r2SCAN gives the (21-30) surface of Y3Sc3MoSb2 in P-62m a surface energy of 1.1 J/m². r2SCAN+rVV10 gives CoZn3 in I4/mmm a theoretical density of 8.49 g/cc, an E_compound − E_competing phases of 37 meV per atom, a cohesion energy of 2.54 eV/atom and a DOS at the Fermi level of 0.13 per eV per atom.